Computed values

Within hybrid DFT (HSE06), Co at an interstitial site (Co_{i}) in sapphire (alumina) (charge +2, spin 3/2, about Ci symmetry, nucleus: Al with 6 O at 1.83 to 2.03 Å, 3.7 Å from the atom with the most spin, mean of 2 alike) (remark: the isotropic part lacks core polarization) is found to have a ²⁷Al isotropic hyperfine coupling constant of 1.07 MHz and a b(²⁷Al) = (A_∥ − A_iso)/2 of 0.48 MHz. Within DFT (r2SCAN), the Cl–Ti complex (ClC–TiSi) in 4H-silicon carbide (P63mc) (4H polytype, charge +3, on the C site with 4 Si at 1.89 Å and the Si site with 4 C at 1.88 to 1.89 Å, atom: C with 3 Si at 1.85 to 1.89 Å and 1 Ti at 1.96 Å, 2.0 Å from the defect) is found to have a ground-state q_Bader(C) of -2.45 e and a shift in the QTAIM atomic charge of C from its value in the defect-free crystal of 0.28 e. Within DFT (r2SCAN), an O atom (bonded to 3 Ga; 2.90 Å from the defect) at an O vacancy holding one H (charge +1; as H on metal; the missing O was bonded to 3 Ga; nearest metals Ga at 1.8 Å, Ga at 2.3 Å, Ga at 3.1 Å, Zn at 3.1 Å and Ga at 3.5 Å) in amorphous Ga-Zn oxide (Ga:Zn = 5:1) (remark: such values missed their lab check; a learned potential made the glass) is found to have a ¹⁷O quadrupolar coupling constant C_Q of 5.73 MHz and an EFG tensor asymmetry of 0.19. Within PBEsol + non-self-consistent spin-orbit coupling on rescaled r2SCAN geometries, a suspended (112)-oriented film, 1.09 nm in thickness, of niobium phosphide (NbP) (I41md) (10 atomic planes, different top and bottom terminations (top: Nb), ordered array of 3.4 Cl adatoms per nm² on the upper surface) (remark: functionals differ widely on its moments) is found to have a DOS(E_F) normalised by the number of atoms in the conductor of 0.491 states/(eV atom). Within r2SCAN+rVV10, BF3 adsorbed on fluorinated bixbyite Y2O3(111), with 3.1 bridging F per nm² (coverage 0.52 per nm², intact) is found to have a shortest adsorbate–surface F–Y distance of 2.40 Å, a shortest adsorbate–surface B–O distance of 1.42 Å and a largest change in B-F bond length on adsorption of 0.127 Å. Within LAK on r2SCAN geometries, an O atom (bonded to 4 In; 2.13 Å from the defect) at an O vacancy (charge +2; the missing O was bonded to 4 In; nearest metals In at 2.3 Å, In at 2.7 Å, In at 2.7 Å, In at 2.9 Å and In at 3.5 Å) in a-InZnO (In:Zn = 5:1) (remark: such values missed their lab check; a learned potential made the glass; includes a lasting rearrangement of the glass) is found to have a ¹⁷O quadrupolar coupling constant C_Q of 2.21 MHz. Within HSE06 ΔSCF on r2SCAN+rVV10 geometries, a C atom (in C12H21O5Ti; bonded to 3 C and Ti; C-C 1.46 to 1.53 Å, C-Ti 2.18 Å) of the adsorbed product of the step O-Ti(C5Me5)(OMe)2* + O3 → O-Ti(OMe)2(C5Me5O3)* (earlier: Ti(C5Me5)(OMe)3 binds at O-H and loses OMe as MeOH) on OH-terminated α-cristobalite SiO2(101) bearing 4.9 single Si–OH groups per square nanometer (adsorbed at an areal density of 0.61/nm²) (remark: not checked against measurements; the product may have lower forms) is found to have a core-level C 1s binding-energy shift (relative to C bonded to 3 C and Ti in gaseous Ti(C5Me5)(OMe)3) of -0.03 eV. Within DFT (r2SCAN), the As–N complex (As_{N}–N_{i}) in wurtzite gallium nitride (M_tot = 1 μ_B at q = +2, M_tot = 0 μ_B at q = +1) (remark: it has rearranged away from the named sites; one charge is never the lowest (negative U); the pair isn't bound at some charges) is found to have a ΔQ (+2/+1) of 1.90 amu^½ Å and a maximum ionic displacement between the +2 and +1 charge states of 0.13 Å. Within LAK on r2SCAN geometries, a Ga atom (with a share of the trapped electrons; neighbours O at 1.86, 1.87 and 1.89 Å; nearest metal Ga at 2.58 Å; 2.88 Å from the defect) at interstitial H (charge -1; as a hydroxyl; nearest metals Zn at 2.6 Å, Ga at 2.6 Å, Zn at 2.7 Å, Zn at 2.8 Å and Ga at 2.9 Å) in amorphous Ga-Zn oxide (Ga:Zn = 1:1) (remark: such values missed their lab check; a learned potential made the glass; metals trap two of the electrons; the sign means little, as η is near 1) is found to have a ⁷¹Ga QCC (C_Q) of 10.5 MHz and an EFG tensor asymmetry of 0.98. the reaction H2* → 2 H* on Si-terminated PtSi(011) (axes b < a < c) precovered with 11.4 F per nm² (supercell area of 1.58 nm²) was studied in harmonic transition-state theory on rev-vdW-DF2 (remark: this method missed its lab check on clean surfaces' barriers; the layer has a lower arrangement that the search missed; the surface itself rearranges; counts from the reactant's rearranged layer; the search may have missed a lower arrangement of the layer; may include a further rebuilding of the surface; the layer is metastable), where its log10(reaction probability per collision from the gas) at 300 °C, site blocking by the layer ignored equals -13.5. An O atom (bonded to 1 In and 2 Ga; 3.13 Å from the defect) at an O vacancy (charge +2; the missing O was bonded to 3 In and 1 Ga; nearest metals Ga at 2.3 Å, In at 2.3 Å, In at 2.4 Å, In at 2.7 Å and Ga at 2.9 Å) in amorphous In-Ga oxide (In:Ga = 1:2) was studied in DFT (r2SCAN) (remark: such values missed their lab check; a learned potential made the glass), where its ¹⁷O quadrupolar coupling constant C_Q equals -3.13 MHz and its EFG tensor asymmetry equals 0.79. Within PBEsol on HSE06 geometries, the La–Si complex (LaHf–SiHf) in hafnium silicate (HfSiO4) (I41/amd) (charge -2, spin 1/2, about C1 symmetry, nucleus: O with 1 Si at 1.63 Å and 1 Hf at 2.09 Å, 2.2 Å from the atom with the most spin) (remark: the sign means little, as η is near 1) is found to have a ¹⁷O nuclear quadrupole coupling e²Qq/h of 2.96 MHz. Within TASK, N_O defect near the interface between amorphous HfO2 and the amorphous InGa3Zn2O8 beneath it (distance to interface 1 = 5.5 Å, in a-HfO2, Hf coordination number 4) (remark: one site in one model; includes a wider rearrangement of the stack; not converged with the cell's size; the same calculation in HSE06 missed its lab check) is found to have an E_t − E_v (+5/+4), a-InGa3Zn2O8 of 1.39 eV and an E_t − E_v (+4/+2), a-InGa3Zn2O8 of 1.44 eV. The reaction Ge-Ge + NH3 → Ge-NH2 + H-Ge of one molecule with one Ge-Ge bond in GeSe with an amorphous structure (at one 2.5 Å bond picked for a low transition state, with the attacked Ge bonded to 4 Ge, and the leaving Ge to 3 Se and 1 Ge at angles of 92°, 93° and 148° to the bond) was studied in r2SCAN+rVV10 (remark: a learned potential made the glass; other bonds change too), where its zero-point vibrational energy correction to the reaction energy (isolated molecule and bare glass as reactants) equals 0.03 eV. originally bare VN(100) in which 3.0 N per nm² were replaced by 3 Cl apiece (0.67 nm² supercell) was studied in r2SCAN+rVV10 (remark: a rebuilt layer, which a real surface needn't reach; its electronic state is in doubt), where its work function equals 5.30 eV and its work function shift with respect to the unmodified surface equals 1.66 eV. Within binary-encounter-Bethe (BEB) theory on G0W0 levels//ωB97X-D3(BJ), gaseous Fe(CO)(NO)2 (name: carbonyldinitrosyliron) (remark: not checked against measurements; spin-contaminated) is found to have a k_ion (Maxwellian electrons, k_BT = 2 eV) of 4.2e-16 m³/s, a k_ion (Maxwellian electrons, k_BT = 3 eV) of 2.7e-15 m³/s, a k_ion (Maxwellian electrons, k_BT = 5 eV) of 1.5e-14 m³/s and a k_ion (Maxwellian electrons, k_BT = 10 eV) of 7.9e-14 m³/s.